Computed values

Compound	Space group	System	Functional	Remark	Maximum site-projected spin moment [μ_B]
ZnBi<sub>2</sub>F<sub>12</sub>	-	oxygen-for-fluorine substitution (site 2 of 6) in a sheet, x_O = 8.33%	LDA	doubtful: differences from other cells or methods may come from unequal k-meshes, smearings or other settings	0.538
orthorhombic In<sub>2</sub>MnTeO<sub>8</sub>	Cmmm	(1 0 0) surface plane, 9.9 Å thick	HISS	-	3.209